Compound  Symmetry  Method  Shear modulus G [GPa]  E-modulus [GPa]
Mg3 Mn1 Ni2  Fd$\bar{3}$m  r²SCAN  50  122